Calculations on the reaction RuO4 → RuO4* (with its Ru=O added across a bond of the surface's Si, which opens) on amorphous SiO$_2$ with 4.1 × 10¹⁴ F atoms/cm² (1.45 nm² cell) with HSE06-D3(BJ)//r2SCAN+rVV10 (remark: r2SCAN+rVV10 missed its lab check on barriers; a higher saddle may lie on the way; an unconfirmed saddle; one patch of a glass that a learned potential made; the slab has a lower form) yield an E$_a$ from the adsorbed state of 1.22 eV and an energy of the transition state with respect to the separated reactants of 0.61 eV. With optB88-vdW//r2SCAN+rVV10, we obtain for the reaction N-H* + SiMe3(OMe) → N-SiMe3* + MeOH (SiMe3(OMe) = methoxytrimethylsilane) on a-Si$_3$N$_4$ surface bearing 4.3 NH$_2$ groups and 4.3 NH groups per nm² (1.16 nm² cell) (remark: r2SCAN+rVV10 missed its lab check on barriers; a higher saddle may lie on the way; its edge-sharing tetrahedra may be unusually reactive; one patch of a glass that a learned potential made; the slab has a lower form) an E$_a$ from the adsorbed state of 1.35 eV and an energy of the transition state with respect to the separated reactants of 0.52 eV. Calculations on the reaction BH2* + H* → BH* + H2(g) (elimination from an adsorbed fragment; the group's H leaves with the other site's H) at neighbouring atoms of two dimers in one row (Ge-BH2 and Ge-H) on H-terminated Si(001)-(2×1) except at the reaction site (2.36 nm² cell) with rev-vdW-DF2//r2SCAN+rVV10 (remark: not checked against measurements; a lower path may exist; other bonds change too; the surface rearranged as it relaxed) yield a forward reaction barrier, E$_a$,fwd of 2.59 eV. With r2SCAN+rVV10, we obtain for the etch step (*Si)2(*SiH)GeH + H(g) → (*Si)(*SiH)GeH2 + *Si• (H• breaking the Ge-Si back bond, from the Ge side; Ge in place of the reacting Si atom) on Si(100)-(2×1), with one H on each dimer atom (1.18 nm² cell) (remark: this method missed its lab check on barriers; no saddle was found; semilocal DFT tends to lower or remove radicals' barriers) a transition-state energy relative to the initial state of the path of 0.00 eV. With ωB97M-V//r2SCAN+rVV10, we obtain for the reaction (O)2AlMe* + H2O → (O)2Al(OH)* + CH4 (co-reactant's ligand exchange; following O-H* + AlMe3 → O-AlMe2* + CH4 and then O-H* + O-AlMe2* → (O)2AlMe* + CH4; the grafted Al is bonded to one Al, two O and one OH of the surface) on hydroxylated α-Al$_2$O$_3$(0001) with 15.3 bridging OH/nm² (1.37 nm² cell) (remark: r2SCAN+rVV10 missed its lab check on barriers; a higher saddle may lie on the way) an activation barrier from the adsorbed state of 1.25 eV, an E$_{TS}$ − E(separated reactants) of 0.62 eV and a reverse activation barrier measured from the adsorbed final state of 1.65 eV. With r2SCAN+rVV10, we obtain for the etch step (*Ge)3GeF + HF(g) → (*Ge)2GeF2 + *GeH (HF breaking the Ge-Ge back bond) on Ge(111), with one H on each top Ge atom (1.25 nm² cell) (remark: this method missed its lab check on barriers) an energy barrier from the adsorbed reactants to the transition state of 1.96 eV, an energy of the transition state with respect to the infinitely separated reactants of 1.49 eV and a backward activation energy E$_a$,b of 1.25 eV. Calculations on the ligand transfer F* + Zn(C2H5)2 → C2H5* + ZnF(C2H5), which hands C2H5 to a top Hf atom (originally bonded to 5 F and 3 O) on fluorinated monoclinic HfO2(-111), with 18.3 F per nm² (1.31 nm² cell) with rev-vdW-DF2//r2SCAN+rVV10 (remark: r2SCAN+rVV10 missed its lab check on barriers; a higher saddle may lie on the way; the starting site has a lower form; the surface is metastable, as it has a lower form) yield an intrinsic activation energy (relative to the adsorbed reactant) of 0.23 eV, an E$_{TS}$ − E$_{separated}$ reactants of -0.19 eV, a reverse reaction barrier with the products still adsorbed of 0.06 eV and a highest overall barrier between any state and a later state, with the desorption step counted of 1.47 eV.